Simulation summary

interstitial H in amorphous In-Ga-Sn oxide (In:Ga:Sn = 4:1:1), Fermi level at the conduction band minimum, against ½H2 / DD-PBE0 (remark: a learned potential made the glass; not checked against measurements; some of its traps are shallow in r2SCAN, and may ionise in a larger cell) / standard deviation over sites of the formation energy (charge -1) 0.62 eV
interstitial Cl in amorphous Ga-Zn oxide (Ga:Zn = 5:1), Fermi level at the conduction band minimum, against ½Cl2 / HSE06 (relaxed in HSE06) (remark: a learned potential made the glass; not checked against measurements) / standard deviation over sites of the formation energy (charge -1) 0.23 eV